Computed values

According to r2SCAN, ScMn₂Ga₄ in I4/mmm, no. 139 has a V/N of 15.6 Å³ per atom.

At the r2SCAN level, Sr₂NiPd₄Ga₃ in P4̄m2, no. 115 shows a V/N of 19.3 Å³ per atom.

At the r2SCAN level, Mg₃In₁₁ in Immm, no. 71 shows a V/N of 25.8 Å³ per atom.

At the r2SCAN level, Ba₂Ir₂In in Immm, no. 71 shows a V/N of 27.0 Å³ per atom.

At the r2SCAN level, Ca₂ScRh₇P₃ in I4̄m2, no. 119 shows a V/N of 16.1 Å³ per atom.

According to r2SCAN, MgAg₅Ga in P4/mmm, no. 123 has a V/N of 18.2 Å³ per atom.

According to r2SCAN, Rb6Au5Cl in C2/m has a V/N of 41.0 Å³ per atom.

At the r2SCAN level, Zr₃NiPtAuZn₃ in P6̄, no. 174 shows a V/N of 17.0 Å³ per atom.

At the r²SCAN+U+rVV10 level, CsTl₂TiI₆ in P1, no. 1 shows a V/N of 43.8 Å³ per atom.

At the r2SCAN level, Na2MgHf2S6 in C2/m shows a V/N of 21.7 Å³ per atom.

At the r²SCAN+rVV10 level, K₃AcSb₂Se₆ in C2/m, no. 12 shows a V/N of 30.6 Å³ per atom.

At the r2SCAN level, Rb₂KZrOF₅ in I4mm, no. 107 shows a V/N of 19.2 Å³ per atom.